First-principles data

Q: What does HSE06 give for a 2D form of NiBr2?
A: The ionization energy is 7.2 eV.

Task: estimate the PBE result for a 2D form of BiSbTe3.
Answer: ionization energy 5.2 eV

Q: What does vdW-DF-cx give for a 2D form of SnPt2S2Te3Se (remark: doubtful)?
A: The ionization energy is 5.4 eV.

Q: What does PBE give for a 2D form of BiI3?
A: The ionization energy is 6.6 eV.

Task: estimate the PBEsol result for a 2D form of Sn2Ge2Se5S3 (+1.2% in-plane biaxial strain) (remark: doubtful).
Answer: ionization energy 6.1 eV

Task: estimate the PBE result for a 2D form of Sb3InSe2Te4 (uniaxial strain of +0.75% in the sheet plane, transverse to the shortest primitive vector) (remark: doubtful).
Answer: ionization energy 5.0 eV

Task: estimate the HSE06@PBE result for a sheet of GeAs2STe3 (remark: doubtful: the step to a band edge, which was taken from another method's bands, may not hold here).
Answer: ionization energy 4.8 eV

Q: What does HSE06@PBE give for a 2D form of ordered Sb2Se1.5Te1.5 (+3% in-plane biaxial strain)?
A: The ionization energy is 5.5 eV.